{"formula": "CdGaNO", "sg": "Pca21, orthorhombic", "xc": "SevenNet-l3i5 (machine-learned potential)", "formation energy [eV per atom]": -0.76}
{"formula": "Hf3N8TiZr3", "sg": "R-3m, rhombohedral", "xc": "r2SCAN", "density of states within about 0.4 eV of the Fermi level [states/eV per atom]": 0.234}
{"formula": "Al3NbPd12", "sg": "P4/mmm, tetragonal", "xc": "SevenNet-0 (machine-learned potential)", "shear modulus (Hill average) [GPa]": 37.42, "Young's modulus (Hill average) [GPa]": 104.1, "elastic constant C11 [GPa]": 193.2, "elastic constant C12 [GPa]": 145.4, "elastic constant C13 [GPa]": 141.6, "elastic constant C33 [GPa]": 190.1}
{"formula": "As2CoMo", "sg": "P63/mmc, hexagonal", "case": "(10-10) surface, 11.8 Å film", "xc": "HSE06", "remark": "doubtful: it includes the strain energy of another functional's geometry", "surface energy [J/m²]": 1.84}
{"formula": "AgCl6InK", "sg": "C2, monoclinic", "xc": "r2SCAN", "lattice constant a [Å]": 6.988, "lattice constant b [Å]": 11.08, "lattice constant c [Å]": 6.828, "density [g/cm³]": 2.990, "mean distance to the nearest neighbour [Å]": 2.546, "β of the conventional cell [°]": 94.28}
{"formula": "At3CsK2", "sg": "P-3m1, trigonal", "case": "(10-10) surface, 4.5 Å film", "xc": "r2SCAN+rVV10", "surface energy [J/m²]": 0.26}
{"formula": "Co3In2O8", "sg": "C2/m, monoclinic", "xc": "r2SCAN+rVV10", "density of states within about 0.4 eV of the Fermi level [states/eV per atom]": 0.434, "spin polarisation near the Fermi level [%]": -51.69, "largest spin moment on one atom [μB]": 0.328}
{"formula": "Br6Cs2HgPd", "sg": "I4/mmm, tetragonal", "case": "point defect S_{Br} (next to 1 Pd), 1 in 24", "xc": "r2SCAN", "net spin moment of the cell [μB]": 1}